| Compound | Space group | Functional | Remark | Highest phonon wavenumber at q = 0 (without LO–TO splitting) [1/cm] |
|---|---|---|---|---|
| Sc6InBi2S3 | #12 | GGA-PBEsol | without LO-TO splitting | 364 |
| Cd3SnS2Se2 | #65 | r²SCAN | without LO-TO splitting | 217 |
| SrPtSi3 | #107 | HSE | without LO-TO splitting | 388 |
| La2Sn2Te | R-3m | HSE | without LO-TO splitting | 159 |